Calculated properties

r²SCAN run on tetragonal zirconium trialuminide, hafnium-for-zirconium substitution, Hf doping level: 25% finished: electronic DOS in a window of about ±0.4 eV centered on the Fermi energy = 0.268 states/eV per atom
r²SCAN run on Ni-Au-Cu-Sn compound Ni2AuCuSn4 [P2/m, monoclinic] finished: electronic DOS in a window of about ±0.4 eV centered on the Fermi energy = 0.402 states/eV per atom
PBEsol run on PtSeTe [P3m1, trigonal], antimony-for-platinum substitution, Sb doping level: 11.1% finished: electronic DOS in a window of about ±0.4 eV centered on the Fermi energy = 0.349 states/eV per atom
r²SCAN run on cubic Laves phase HfZn2, neutral zinc antisite on the hafnium site, 24-atom supercell finished: electronic DOS in a window of about ±0.4 eV centered on the Fermi energy = 0.659 states/eV per atom